Simulation summary

We ran revPBE+D3(BJ) on an atomically thin sheet of GeAsSe (Pnna) (2L) and found that its electron affinity χ is 3.8 eV.
We ran HSE06@PBE on the Ga$_{2}$AsP(010) surface (Cm) (t$_{film}$ = 5.9 Å) and found that its electron affinity χ is 4.3 eV.
We ran PBE on an atomically thin sheet of PtP$_{2}$SnSe$_{6}$ (C2) (2L) and found that its electron affinity χ is 4.3 eV.
When the K$_{4}$ZnP$_{2}$(11-20) surface (R-3m) (t$_{film}$ = 5.7 Å) is calculated with PBE, the electron affinity χ is 1.6 eV.
We ran PBE on the (001) surface plane of hafnium titanate (HfTiO$_{4}$) (C2/m) (t$_{film}$ = 19.5 Å) and found that its electron affinity χ is 5.3 eV.
We ran r2SCAN+rVV10 on a (110)-cut slab of indium antimonide (InSb) (~9 Å thick, outermost Sb replaced by As) and found that its electron affinity χ is 4.1 eV.
When the RuSeTe(100) surface (Pmn2$_{1}$) (t$_{film}$ = 7.9 Å) is calculated with HSE06 (remark: doubtful: the step to a band edge, which was taken from another method's bands, may not hold here), the electron affinity χ is 4.6 eV.
When the Al$_{2}$NP(11-20) surface (R3m) (t$_{film}$ = 7.0 Å) is calculated with revPBE, the electron affinity χ is 3.8 eV.